Computed values

compound; space group; system; theory; result
Ir₂CeSi₂(101) slab; #139; outermost layer a half layer of Ce, subsurface Ir; DFT (r2SCAN); surface energy γ 1.9 J m-2
La2Rh6B; Fm-3m; (100) surface, ending in half a plane of La2Rh2 over Rh4B; DFT (r2SCAN); average surface stress (fxx + fyy)/2 (positive in tension) 1.8 N/m
β-silicon nitride; -; pair made of a Ge substitutional on Si and an interstitial H atom (Ge_{Si}–Hᵢ); PBE0; (-/+) transition level above the valence band 3.40 eV
LaSc₀.₂₅V₀.₇₅O₃; #14; randomly substituted solid solution; r2SCAN+U; V/N 12 Å^3/atom
NiMg₇O₈(001) slab; #123; outermost layer Mg₂O₂, subsurface MgNiO₂, from the bulk band edges; hybrid DFT (HSE06); E_vac − E_VBM 5.7 eV
Ru₆Nb₇B₈(101̄0) slab; #175; outermost layer Ru, subsurface NbRu; DFT (r2SCAN); vertical relaxation of surface ruthenium (negative towards the centre of the slab) -0.14 angstrom
BiYSe₃; #11; native Bi interstitial (Biᵢ), at the chemical potential limit most favorable to the defect; r2SCAN+rVV10 with HSE06 band edges; "formation energy E_f of the defect with charge +3 for a Fermi level at the top of the valence band -2.29 eV; formation energy E_f of the defect with charge +1 for a Fermi level at the top of the valence band 0.33 eV"
Al₃NaCs₂F₁₂(011̄2) slab; #166; outermost layer a half layer of F, subsurface Cs, from the bulk band edges; hybrid DFT (HSE06); E_vac − E_VBM 9.8 eV